First-principles data

We ran rev-vdW-DF2 on r²SCAN+rVV10 geometries on one Br atom on free-standing graphene with a divacancy whose 4 rim atoms each carry one H (remark: r2SCAN+rVV10 missed the one such barrier measured; partly strain, at r2SCAN+rVV10's lattice constant) and found that its TS energy for crossing the sheet (free-atom reference) is 2.96 eV, its saddle-point energy for passage through the sheet, referenced to ½ Br2 is 4.19 eV and its penetration TS energy referenced to an adatom on the defect-free sheet is 3.82 eV.